Simulation summary

- CuPS3 (P42/mnm, No. 136), Sb-for-P substitution (SbP), sublattice concentration 1/8: vdW-DF3-opt1 (remark: doubtful: it includes the strain energy of another functional's geometry) substitution energy 0.99 eV
- strontium iron molybdate (Sr2FeMoO6) (I4/m, No. 87), vanadium-for-Mo substitution, sublattice concentration 1/4: r2SCAN+rVV10 (remark: doubtful: it includes the strain energy of another functional's geometry) substitution energy -1.51 eV
- CuC2N3 (Cmcm), Ge substituting for C, 1 in 12: r2SCAN (remark: doubtful: it includes the strain energy of another functional's geometry) substitution energy 2.04 eV
- NbRh intermetallic (Pmma, No. 51), Au-for-Rh substitution (AuRh) (site 1 of 2), sublattice concentration 1/12: MS0 (remark: doubtful: it includes the strain energy of another functional's geometry) substitution energy 0.35 eV